First-principles data

Task: estimate the mBEEF result for tetragonal TiWMn (I4mm) (+1% biaxial strain in the (110) plane).
Answer: calculated energy gap 0.00 eV

Task: estimate the r2SCANh result for monoclinic YNbO4 (+3.38% shear strain between [100] and [010]).
Answer: calculated energy gap 5.07 eV
Measurements on unstrained YNbO4 (C2/c) find an optical gap of 4.4 eV (luminescence excitation spectrum).

Task: estimate the HSE12 result for monoclinic Ti4Mo3 (Cm) (+2% biaxial strain in the (010) plane).
Answer: N(E) within ~0.2 eV of EF 0.685 states/eV per atom

Q: What does r2SCAN give for Ag7Cu (R-3m) (-1% biaxial strain in the (0001) plane)?
A: The cell parameter a is 2.856 angstrom, the lattice parameter c is 55.95 angstrom, the ρ_calc is 10.32 g cm⁻³, the mean nearest-neighbour (NN) spacing is 2.792 angstrom, the d_min(Cu–first shell) is 2.687 angstrom and the maximum distance from Cu to its first-shell neighbors is 2.856 angstrom.